Computed values

crystal & space group & case & method & remark & result \\
\hline
InGa2AlAs4 & Amm2 & - & DFT (PBEsol) & - & highest zone-centre vibration of the computed cell 348.4 cm⁻¹ \\
GaS4W & C2/m, #12 & - & DFT (PBEsol) & doubtful: differences from other cells or methods may come from unequal k-meshes, smearings or other settings & highest zone-centre vibration of the computed cell 434.0 cm⁻¹ \\
ZrNbAl4 & P6/mmm & - & SevenNet-0 (machine-learned potential) & - & highest zone-centre vibration of the computed cell 363.9 cm⁻¹ \\
BaMnOS & P21/m, #11 & (010) in-plane biaxial strain of +2%, no out-of-plane cell relaxation & DFT (PBEsol) & doubtful: it relaxed to a cell whose proportions differ from the given one's by over 8% & highest zone-centre vibration of the computed cell 620.6 cm⁻¹; largest spin moment on one atom 3.490 μB; energy relative to the unstrained cell 7.400 meV/atom; mean in-plane stress, positive in tension 2.949 GPa \\
HfTi2Fe3Al6 & Imm2 & - & MACE-MPA-0 (machine-learned potential) & - & highest zone-centre vibration of the computed cell 383.5 cm⁻¹ \\
In7Pt4Sn & P-43m, #215 & - & DFT (PBEsol) & - & highest zone-centre vibration of the computed cell 170.7 cm⁻¹ \\
RbScSe2 & R-3m & - & r2SCAN meta-GGA & - & highest zone-centre vibration of the computed cell 273.9 cm⁻¹ \\
Hg2Pb2SeTe3 & Fmm2, #42 & - & DFT (PBEsol) & - & highest zone-centre vibration of the computed cell 152.0 cm⁻¹ \\
Pd2PtSn & P4/mmm, #123 & - & SevenNet-0 (machine-learned potential) & - & highest zone-centre vibration of the computed cell 168.3 cm⁻¹; energy of mixing from Pt3Sn and Pd3Sn in the Pm-3m structure -18.12 meV/atom \\
HgIn2Te4 & P-42m, #111 & - & DFT (PBEsol) & - & highest zone-centre vibration of the computed cell 173.6 cm⁻¹ \\
In2AlGaSe6 & P1 & - & HSEsol & - & highest zone-centre vibration of the computed cell 412.1 cm⁻¹; energy of mixing from InAlSe3 and InGaSe3 in the Cc structure 0.385 meV/atom \\
IrS2Te & C2/m, #12 & - & PET-OMAD-S (machine-learned potential) & - & highest zone-centre vibration of the computed cell 392.0 cm⁻¹ \\
InSbSeTe2 & P21/m, #11 & - & PET-OMat-S+D3(BJ) (machine-learned potential) & - & highest zone-centre vibration of the computed cell 210.6 cm⁻¹ \\
PdTi & P4/mmm, #123 & - & MACE-MPA-0 (machine-learned potential) & - & highest zone-centre vibration of the computed cell 231.8 cm⁻¹ \\
Ag3Co3SeS5 & Cm & - & MACE-MPA-0+D3(BJ) (machine-learned potential) & - & highest zone-centre vibration of the computed cell 312.3 cm⁻¹ \\
AlO6Pb2Ta & Fm-3m, #225 & - & DFT (PBEsol) & - & highest zone-centre vibration of the computed cell 826.1 cm⁻¹; Poisson's ratio (Hill average) 0.279; longitudinal speed of sound in a polycrystal 5.665 km/s; transverse speed of sound in a polycrystal 3.138 km/s; elastic Debye temperature 454.5 K \\
BCCo2Pt2Y4 & I4/mmm, #139 & - & PET-OMat-S (machine-learned potential) & - & highest zone-centre vibration of the computed cell 823.8 cm⁻¹ \\
Na2NiPd2 & C2/m, #12 & - & PET-OMat-S (machine-learned potential) & - & highest zone-centre vibration of the computed cell 271.0 cm⁻¹; energy of mixing from Na2Pd3 and Na2Ni3 in the Immm structure -16.18 meV/atom \\
PtGe2 (platinum digermanide) & Fm-3m, #225 & - & r2SCAN meta-GGA & - & highest zone-centre vibration of the computed cell 220.0 cm⁻¹ \\
Br4In2Se & I4/mmm, #139 & - & DFT (PBEsol) & - & highest zone-centre vibration of the computed cell 170.3 cm⁻¹ \\
AlIn3P3Sb & Pm, #6 & - & HSE06 hybrid DFT & - & highest zone-centre vibration of the computed cell 421.0 cm⁻¹; energy of mixing from In4P3Sb and Al4P3Sb in the Pmm2 structure 7.262 meV/atom \\
AgMgNaS4Sn & I-4, #82 & - & r2SCAN meta-GGA & - & highest zone-centre vibration of the computed cell 348.9 cm⁻¹ \\
hcp silver & - & - & EAM (force field) & - & highest zone-centre vibration of the computed cell 166.5 cm⁻¹ \\
InS3Y & R3c, #161 & - & r2SCAN meta-GGA & - & highest zone-centre vibration of the computed cell 325.4 cm⁻¹ \\